Calculated properties

bare tungsten(110), Mo(CO)6 adsorbed on a full inhibitor layer of benzenethiol (bound by PhSH → C6H5* + S* + ½ H2; 2.0 per nm²), surface cell area 1.48 nm²
functional: r2SCAN+rVV10
minimum O(molecule)–W(surface) distance: 2.24 Å
precursor Mo height relative to the top of the undisturbed layer (highest heavy atom): 2.9 Å
sum of the Bader net atomic charges over the adsorbed molecule: -0.17 e

a-WO₃ surface (4.1 OH nm⁻²) representing the native oxide of tungsten, (cyclopentadienyl)trimethoxohafnium adsorbed, surface cell area 1.46 nm²
functional: r2SCAN+rVV10
remark: a structure isn't fully relaxed; one patch of a glass that a learned potential made; the adsorbed molecule has a nearly broken bond
minimum O(molecule)–W(surface) distance: 2.03 Å
minimum Hf(molecule)–O(surface) distance: 2.19 Å
largest relative Hf–O bond length change (elongation) in the adsorbed molecule: 22 %
sum of the Bader net atomic charges over the adsorbed molecule: 0.27 e